Calculated properties

Q: What does PET-OMAD-S (machine-learned potential) give for olivine LiCdPO$_{4}$ (-2.25% axial strain along [100] at fixed cross-section)?
A: The energy relative to the unstrained structure is 2.051 meV/atom and the σ (uniaxial, tension positive) is -2.583 GPa.